DFT results

formula & symmetry & system & functional & remark & result \\
\hline
BaHfB$_2$O$_6$ & R$\bar{3}$c & - & r²SCAN & - & volumetric mass density 5.53 g/cm^3; decomposition energy (negative if stable) -35 meV per atom; E$_{coh}$ 6.99 eV atom⁻¹ \\
Y$_2$TeSe$_2$ & Immm & temperature: 600, carriers: holes, doping: 19 & AMSET, without screening, in r²SCAN with spin-orbit coupling & - & μ$_p$ at 600 K from AMSET 10 cm²/(V s); p-type Seebeck coefficient S (10¹⁹ cm⁻³, 600 K, AMSET) 392 μV/K; (S²σ)_max for hole doping (AMSET, T = 600 K) 6.6 μW/(cm K²) \\
V$_2$Ti$_3$O$_9$ & C2/c & - & r²SCAN+U & - & ΔE$_f$ -3.01 eV atom⁻¹ \\
V$_2$In$_2$O$_7$ & Fd$\bar{3}$m & (211) face & r²SCAN & perhaps lowered by a distortion & specific surface energy 0.82 J m-2 \\